Simulation summary

hexagonal Ti2MgB6 (P6/mmm) by HSE06 => electronic density of states near the Fermi level (within about 0.2 eV) 0.157 states/eV per atom
monoclinic Ir7Cr3 (C2/m) by r2SCAN => formation energy per atom -0.21 eV/atom
orthorhombic Pt2Co (Immm), parallel spins by LDA => total magnetic moment per atom 0.83 μB/atom
orthorhombic RuZrSi (Pnma) by SOGGA => electronic density of states near the Fermi level (within about 0.4 eV) 0.542 states/eV per atom
tetragonal ordered Cd0.25Hg0.75Te (I-42m) by HSE06 => theoretical E_g^dir 0.285 eV
monoclinic C10H6B2F4N4 (C2/m), at 2 GPa by rVV10 => electron effective mass 3.50 m_e
orthorhombic MgPb2SbAs (Cmc21) by PET-OMat-S (machine-learned potential) => min. optical phonon freq. at Γ (imag. as negative) 22.18 cm⁻¹
trigonal TiV2Ag2Se6 (P-31m) by r2SCAN => total magnetic moment per atom 0.37 μB/atom
trigonal Ga2In3BSb6 (P3m1), (11-20)-plane biaxial strain: -2% by PET-OMat-S (machine-learned potential) => energy difference ΔE with respect to the unstrained lattice 6.612 meV/atom, direction-averaged in-plane stress σ_ip (positive for tension) -1.713 GPa
D03 AlFe3, -3.6% strain applied along the [111] axis by TM => volume per atom 11.2 Å^3/atom
NbSnPtS6 (P3m1), at 4 GPa by HSE06 => electronic density of states near the Fermi level (within about 0.2 eV) 0.181 states/eV per atom
orthorhombic CdK2GeSe3S (Cmc21) by r2SCAN => formation energy per atom -0.97 eV/atom